Within r2SCAN+rVV10, fcc Ni(100) on top of trigonal Te(10-10) (remark: this method failed a lab check: work of separation) is found to have an ideal work of separation of 2.46 J m-2. monoclinic HfSe3(001) on top of cubic InSb(110) was studied in r2SCAN+rVV10, where its ideal work of separation equals 0.193 J m-2, its shortest nearest-neighbor distance across the interface equals 2.70 angstrom and its interface dipole barrier equals 0.954 eV. P-3m1 SrMg2As2(10-11) on Pnma CsPbBr3(010), fit 2 was studied in r2SCAN+rVV10, where its ideal work of separation equals 0.650 J m-2, its shortest nearest-neighbor distance across the interface equals 2.61 angstrom and its interface dipole barrier equals -1.37 eV. Within r2SCAN+rVV10, Fm-3m Pt(110) on I4/mmm Y2BiO2(101) is found to have an ideal work of separation of 2.58 J m-2, a shortest nearest-neighbor distance across the interface of 2.17 angstrom and a Φ(Pt) − Φ(Y2BiO2) of 1.83 eV.